{"formula": "GaAsP2Te6", "sg": "R3", "xc": "rVV10", "lowest optical-branch frequency at the BZ center (negative for an imaginary mode) [cm-1]": 41.34}
{"formula": "Ni₃Sn₂Sb₂", "sg": "C2/m", "xc": "LAK", "near-Fermi-level density of states (DOS, window half-width ≈ 0.2 eV) [states/eV per atom]": 0.375}
{"formula": "SiAsCl", "sg": "Ima2", "xc": "PBE+D3(BJ)", "lowest optical-branch frequency at the BZ center (negative for an imaginary mode) [cm-1]": -62.49}
{"formula": "CuGaAl", "sg": "Pmmm", "xc": "LDA", "atomic volume [Å³ per atom]": 15.5}
{"formula": "ordered PbS₀.₅Se₀.₅", "sg": "R-3m", "xc": "GGA-PBEsol", "remark": "without LO-TO splitting", "maximum zone-center phonon frequency (no LO-TO splitting) [cm-1]": 188}
{"formula": "NaLiTi₄O₈", "sg": "F-43m", "xc": "MACE-MPA-0 (machine-learned potential)", "remark": "without LO-TO splitting", "maximum zone-center phonon frequency (no LO-TO splitting) [cm-1]": 656}
{"formula": "nisbite (NiSb₂)", "case": "-0.8% biaxial strain in the (010) plane", "xc": "r²SCAN", "lowest optical-branch frequency at the BZ center (negative for an imaginary mode) [cm-1]": 90.33}
{"formula": "AlFe₃O₆", "sg": "R3", "xc": "r2SCAN+rVV10", "remark": "doubtful: it includes the strain energy of another functional's geometry", "E_form [eV per atom]": -2.13}